According to DFT-HSE06, Ge substituting for Ga (next to 4 Sb) in Ga5PSb4 [I-4] (1 in 20) (remark: doubtful: it includes the strain energy of another functional's geometry) has a substitution energy of 1.29 eV. According to MACE-MPA-0 (machine-learned potential), Ti_Ca in rhombohedral Ca₂RhIn₃ intermetallic [R-3m] (1/8 substitution) has a substitution energy of 1.57 eV. At the MACE-MPA-0 (machine-learned potential) level, Sc_Ti in Gd₂O₇Ti₂ pyrochlore (1/8 substitution) shows a substitution energy of 0.04 eV. At the SevenNet-0 (machine-learned potential) level, Cr_Al in B2 AlIr [Pm-3m] (1/16 substitution) shows a substitution energy of 1.58 eV.